Simulation summary

In$_{2}$Al$_{3}$N$_{5}$ (space group R3m, No. 160), +2% biaxial strain in the (0001) plane; GGA-PBEsol (remark: without LO-TO splitting); top zone-centre optical mode 802 cm^-1
SrNiSeO$_{6}$ (space group P312, No. 149); LDA (remark: without LO-TO splitting); top zone-centre optical mode 718 cm^-1